At the ωB97M-V//ωB97X-D3(BJ) level, gaseous OsI3 (name: osmium triiodide) shows an electronic energy of the sextet relative to the quartet of 0.34 eV and an electronic energy of the doublet relative to the quartet of 0.54 eV. According to HISS, interstitial hydrogen near the interface of a pseudomorphic Si<sub>0.5</sub>Ge<sub>0.5</sub> layer on Si(001) (0.0 Å into the Si from interface 1, bonded to 1 Ge + 1 Si at charge +1, bonded to 1 Si at charge -1, Fermi level at the VBM of Si0.5Ge0.5, against H2 molecules) (remark: one site in one model; not checked against measurements) has a formation energy (charge +1) of 1.22 eV, a formation energy (charge 0) of 1.90 eV and a formation energy (charge -1) of 2.12 eV. At the DD-PBE0 on HSE06 geometries level, F substituting for O adjacent to F at an interstitial site in monoclinic hafnium oxide [P2<sub>1</sub>/c, #14] (charge -1, spin 1/2, on the O site with 3 Hf at a mean 2.08 Å, about C1 symmetry, nucleus: Hf with 7 O at 2.04 to 2.21 Å, 4.06 Å from the atom with the most spin) (remark: hardly checked against measurements for such a metal; the orbital term is left out, and may be large; the isotropic part lacks core polarization) shows an isotropic ¹⁷⁷Hf hyperfine coupling a of 21.7 MHz and an axial ¹⁷⁷Hf hyperfine coupling b (A∥ = a + 2b) of -0.80 MHz. At the optB88-vdW//rev-vdW-DF2 level, H2 adsorbed on Al/Ni-terminated NiAl(110) precovered with 12.8 Al per nm² (0.94 nm² cell) (remark: the same calculation in rev-vdW-DF2 missed its lab check on clean surfaces) shows an adsorption energy (negative if bound) of -0.06 eV and a change in adsorption energy from the clean surface (positive if weaker) of -0.01 eV. At the transition-state theory on r²SCAN+rVV10 with PBEsol's prefactor level, an isolated Mo adatom on Cu(100) with 25% Co in the top layer (remark: not checked against measurements; functionals disagree on its spin; the added element's arrangement is assumed) shows a rate per path of hopping in the easiest direction (25 °C) of 31000 s⁻¹, a rate per path of hopping in the easiest direction (100 °C) of 1.5e+06 s⁻¹, a rate per path of hopping in the easiest direction (250 °C) of 1.2e+08 s⁻¹ and a rate per path of hopping in the easiest direction (400 °C) of 1.3e+09 s⁻¹. According to HSE06 on r²SCAN geometries, an O atom (bonded to 2 In and 2 Ga; 3.64 Å from the defect) at an O vacancy holding one H (charge +1; as H on metal; the missing O was bonded to 1 In and 2 Zn; nearest metals Zn at 1.5 Å, Zn at 1.6 Å, In at 2.5 Å, Ga at 2.9 Å and Zn at 3.4 Å) in amorphous InGaZnO<sub>4</sub> with a low mass density of 5.53 g cm⁻³ (remark: such values missed their lab check; a learned potential made the glass) has a quadrupole coupling C_Q of ¹⁷O of 1.53 MHz. At the HSE06 (partly with r²SCAN force constants) + T-matrix and Boltzmann transport level, B substituting for C in 4H-silicon carbide (4H polytype, quasi-cubic (k) C site, neutral, 1 unpaired electron, 1e20 defects/cm³) (remark: the same calculation in r2SCAN missed its lab check; leaves out scattering by the defect's spin or reorientation; rough, as its electronic state depends on the k-points; the force constants are rough) shows a mean phonon-defect scattering rate from the mass change alone (2 THz) of 0.00013 ns⁻¹, a mean phonon-defect scattering rate from the mass change alone (3 THz) of 0.00065 ns⁻¹, a mean phonon-defect scattering rate from the mass change alone (4 THz) of 0.0021 ns⁻¹, a mean phonon-defect scattering rate from the mass change alone (6 THz) of 0.012 ns⁻¹, a mean phonon-defect scattering rate from the mass change alone (8 THz) of 0.048 ns⁻¹ and a mean phonon-defect scattering rate from the mass change alone (12 THz) of 0.083 ns⁻¹. At the optB88-vdW//rev-vdW-DF2 level, C<sub>2</sub>H<sub>6</sub>* → C<sub>2</sub>H<sub>5</sub>* + H* on Si/Ti-terminated Ti<sub>5</sub>Si<sub>3</sub>(0001) (remark: the same calculation in rev-vdW-DF2 missed its lab check; the program warned about an electronic state) shows an activation barrier from the adsorbed reactant of 0.41 eV and an energy of the transition state relative to the gas-phase reactant of 0.02 eV. At the DFT-HSE06 level, a Si vacancy with added 2 H near the interface of Si3N4 on Si(001) (3.8 Å into the Si from interface 1) (remark: one site in one model; this method missed its lab check) shows an isotropic Si-29 hyperfine coupling of the atom with the most spin (charge state -1) of -451.9 MHz. According to B2GP-PLYP-D3(BJ)//ωB97X-D3(BJ), gaseous MoCl3(NMe2) (name: trichloro(dimethylamido)molybdenum) (remark: not checked against measurements) has a vertical electron affinity of 1.18 eV, an adiabatic electron affinity of 2.00 eV and an anion vertical detachment energy of 2.91 eV. According to r²SCAN+rVV10, N<sub>2</sub>H<sub>4</sub> on substrate-free graphene (coverage 0.77 per nm², intact) has a deformation energy of the surface of 0.00 eV, a deformation energy of the adsorbate of -0.01 eV, an interaction energy of the deformed adsorbate and surface of -0.22 eV, a nonlocal dispersion term of the adsorption energy of -0.12 eV, a zero-point energy change on adsorption of 0.02 eV and a highest harmonic wavenumber of the adsorbate of 3547 cm-1. According to HSE06 on r²SCAN geometries, a Ga atom (bonded to 4 O; 3.52 Å from the defect) at an O vacancy holding two H (charge +2; as one H on metal and a hydroxyl; the missing O was bonded to 1 In and 3 Zn; nearest metals Zn at 1.9 Å, Zn at 2.0 Å, Zn at 2.4 Å, In at 2.6 Å and Ga at 3.1 Å) in amorphous oxide with a metal composition of In:Ga:Zn = 1:1:4 (remark: such values missed their lab check; a learned potential made the glass) has a quadrupole coupling C_Q of ⁷¹Ga of 16.2 MHz. At the optB88-vdW//r²SCAN+rVV10 level, bis(ethylcyclopentadienyl)ruthenium adsorbed on a full inhibitor layer of (dimethylamino)trimethylsilane (bound by SiMe3(NMe2) + H* → SiC3H9* + C2H7N; 2.5 per nm²), less one molecule per cell, on hydroxylated α-cristobalite SiO<sub>2</sub>(101) (4.9 single silanols/nm²) (1.63 nm² cell) (remark: not checked against measurements) shows a molecular adsorption energy (negative if bound) of -1.12 eV. According to r²SCAN-D4/SMD//B3LYP-D4, Si–O scission in SiO<sub>2</sub> by F⁻(aq) with NH<sub>4</sub>⁺(aq) (cluster model: Si(OSiH<sub>3</sub>)<sub>3</sub>-OH) (3 further explicit waters, etchant at 1 mol/L, its parts already together, associative path) (remark: this method missed its lab check; the change with temperature is unreliable) has a log10 of the Eyring rate per bond in s⁻¹ (80 °C, 1 mol/L of preassociated etchant) of 1.5. At the PBE0-D3(BJ)//ωB97X-D3(BJ) level, F atom loss from gaseous HfFCl to form HfCl (remark: not checked against measurements) shows a bond dissociation energy at 0 K of 6.75 eV. At the rev-vdW-DF2 level, AlBr3 adsorbed on Al-terminated Al3Ta(110) (remark: this method missed its lab check on binding energies) shows a harmonic free energy of adsorption at 10 Pa (200 °C) of -1.13 eV, a harmonic free energy of adsorption at 10 Pa (300 °C) of -0.87 eV and a harmonic free energy of adsorption at 10 Pa (400 °C) of -0.61 eV. According to B3LYP-D4/C-PCM, the third transition state in the aqueous cleavage of the Si-O bond of SiF2-O in the ring SiF2O(SiH2O)2 (a cluster model of strained SiO2) by HF with H3O⁺ (3 further explicit waters, etchant at 1 mol/L, its parts already together, associative path; at this point: Si-O breaks) has a Si-O distance (bond to the leaving group) of 2.137 Å and a magnitude of the imaginary frequency of 114 cm-1. According to PBE0-D3(BJ), gaseous InH2(vinyl) has a In-H distance (centre to ligand) of 1.725 Å, a In-C distance (centre to ligand) of 2.136 Å, an intrinsic atomic orbital charge on the central In of 0.67 e and a Bader charge on the central In of 1.16 e. According to DFT-r2SCAN, interstitial H in CuAl2 [I4/mcm] (most stable site, H next to 2 Al) (remark: rough, from a coarse k-mesh) has a relaxation volume of 5.9 Å³. According to HSE06 on r²SCAN geometries, an O atom (bonded to 3 In; 3.48 Å from the defect) at interstitial H (charge +1; as a hydroxyl; nearest metals Zn at 2.3 Å, Zn at 2.3 Å, In at 2.6 Å, In at 2.9 Å and In at 3.0 Å) in amorphous oxide with a metal composition of In:Ga:Zn = 3:1:2 (remark: such values missed their lab check; a learned potential made the glass) has a quadrupole coupling C_Q of ¹⁷O of 4.73 MHz. At the r²SCAN-D4/SMD//B3LYP-D4 with no outer waters level, the change from [MoO<sub>2</sub>Cl<sub>2</sub>(H<sub>2</sub>O)<sub>2</sub>] (distorted octahedron, spin multiplicity 1) to [MoO<sub>2</sub>Cl<sub>2</sub>(H<sub>2</sub>O)] (trigonal bipyramid, spin multiplicity 1) in aqueous medium (balanced by liquid water) (remark: not checked against measurements) shows a standard Gibbs energy change at 25 °C of 20.5 kJ/mol. According to optB88-vdW//rev-vdW-DF2, Ru(PF<sub>3</sub>)<sub>5</sub>(ads) on O-precovered Ru(0001) with an O areal density of 7.5 × 10^14 cm⁻² (1.59 nm² cell) (remark: the same calculation in rev-vdW-DF2 missed its lab check on clean surfaces) has an adsorption energy (negative if bound) of -1.00 eV and a change in adsorption energy from the clean surface (positive if weaker) of -0.26 eV. At the ωB97X-D3(BJ) level, gaseous GeH2(PMe3)⁺ (doublet, cation of: dihydrido(trimethylphosphine)germanium) shows a Hirshfeld charge on the Ge atom of 0.30 e, a Hirshfeld charge on each lone H on the central Ge of -0.01 e, a Hirshfeld charge on the trimethylphosphine ligand of 0.72 e, a Hirshfeld spin population on the Ge atom of 0.78, a Hirshfeld spin population on each lone H on the central Ge of 0.05 and a Hirshfeld spin population on the trimethylphosphine ligand of 0.12. According to DFT-HSE06, interstitial Zn (Zn<sub>i</sub>) diffusion in zinc-blende Si<sub>0.5</sub>Ge<sub>0.5</sub> (an ordered alloy, path: the lowest for long-range travel, charge 0) (remark: not checked against measurements) has a migration barrier of 1.09 eV, a migration volume (positive if pressure raises the barrier) of 2.2 Å³, a slope of the migration barrier with tensile biaxial strain in the (001) plane of -15 meV/%, a slope of the migration barrier with tensile strain under uniaxial stress along [110] (minimum over orientations) of -59 meV/% and a slope of the migration barrier with tensile strain under uniaxial stress along [110] (maximum over orientations) of 45 meV/%.